Simulation summary

## FeAsS (space group Pmn21)
DFT-r2SCAN results
shortest Fe–S bond length: 2.24 angstrom
shortest Fe–As bond length: 2.34 angstrom